First-principles data

amorphous HfO2 with 6.7 OH per nm², HfCl4 adsorbed on a full inhibitor layer of butyltrihydroxysilane (bound by Si(nBu)(OH)3 + OH* → SiC4H11O3* + H2O; 4.2 per nm²), 1.19 nm² cell / optB88-vdW//r2SCAN+rVV10 (remark: not checked against measurements; includes a rearrangement of the surface; one patch of a glass that a learned potential made; the reference layer relaxed to a lower form) / energy change on adsorption of the intact molecule (negative if bound) -0.70 eV
(110) face of molybdenum with a half monolayer of atomic oxygen adsorbed in threefold hollow positions (2×1 periodicity), reaction HfCp(NMe2)3 → Hf(NMe2)3* + C5H5* (HfCp(NMe2)3 = (cyclopentadienyl)tris(dimethylamido)hafnium), 1.12 nm² of surface per supercell / r2SCAN+rVV10 (remark: this method missed its lab check on barriers; a higher saddle may lie on the way; crowded by its periodic images; the saddle may be that of another motion) / activation energy from the adsorbed state 1.35 eV / ETS − E(separated reactants) -0.64 eV